When CuSbSe2 (R3m) is calculated with DFT (PBE), the DOS within ~0.2 eV of E_F is 0.394 states/eV per atom and the mean Fermi speed is 3.312 10⁵ m/s.